Simulation summary

With DFT-LDA, we obtain for a substitutional Te impurity at the Se site (Te_{Se}) in ordered SnS1.5Se0.5 (space group Imm2) (substitution level 1/4) a computed E_gap (HOMO-LUMO) of 0.117 eV.

Calculations on ordered Si0.5Ge0.25Sn0.25(11-20) (space group R3m) (H-capped slab of thickness 6.1 Å) with GGA-PBE yield an E_vac − E_CBM of 3.23 eV.

Calculations on Zr2AlC MAX phase(11-20) (6.6-Å-thick slab) with GGA-PBE (remark: doubtful: it includes the strain energy of another functional's geometry) yield a specific surface energy of 2.05 J m-2.

Calculations on WMoC(010) (space group P21212) (10.5-Å-thick slab) with vdW-DF-cx (remark: doubtful: it includes the strain energy of another functional's geometry) yield a specific surface energy of 3.92 J m-2.

Calculations on a neutral N vacancy defect (Vac_{N}) (site 7 of 8) in ordered Sc0.5Al0.5N (space group P3m1) (calculated in a cell of 48 atoms) with GGA-PBE yield an average outward movement of the atoms coordinating the defect site of -0.063 Å and a displacement d_max of the most displaced host atom of 0.088 Å.

With SevenNet-l3i5 (machine-learned potential), we obtain for ordered Ga0.5Al0.5Sb(11-20) (space group P3m1) (11.0-Å-thick slab) a specific surface energy of 0.43 J m-2.

Calculations on Nb2CN(100) (space group Imm2) (6.0-Å-thick slab) with GGA-PBEsol yield a work function φ of 3.64 eV.

With GGA-PBEsol, we obtain for rocksalt PbSe(001) (space group Fm-3m) (9.3-Å-thick slab) an ionization potential (IP) of 4.46 eV.

Calculations on ordered Ga0.75Al0.25N(010) (space group Cm) (7.9-Å-thick slab) with GGA-PBEsol yield a specific surface energy of 2.01 J m-2.

With EAM (force field), we obtain for FeCo2Ni3Pd2 (space group Pm) an atomic volume of 12.2 A^3/atom.

With GGA-PBEsol, we obtain for a substitutional N impurity at the O site (N_{O}) (next to 3 In and 1 Zn) in CdZnIn4O8 (space group F-43m) (12.5% N doping) a computed max. energy gap near EF of 0.379 eV and a computed E_gap (HOMO-LUMO) of 0.000 eV.

Calculations on CdCoTe2(11-20) (space group R3m) (6.4-Å-thick slab) with GGA-PBEsol (remark: not the ground state; doubtful) yield a total magnetic moment per atom of 0.64 μ_B/atom.

With GGA-PBE, we obtain for Fe3Al(110) (space group Fm-3m) (4.1-Å-thick slab) a mean distance to the closest neighbouring atom of 2.433 Å, a film thickness measured between the outermost atomic centers of 2.252 Å and a separation of the closest pair of atoms of 2.386 Å.

Calculations on Sc3TiN4 (space group Pm-3m) with GGA-PBE yield a maximum zone-centre phonon frequency ω_max of the modelled cell of 554.3 cm-1.

With GGA-PBEsol, we obtain for In3GaTe2Se2 (space group C2) an atomic volume of 27.7 A^3/atom.

With SevenNet-l3i5 (machine-learned potential), we obtain for BaPtSb (space group P-6m2) an atomic volume of 30.3 A^3/atom.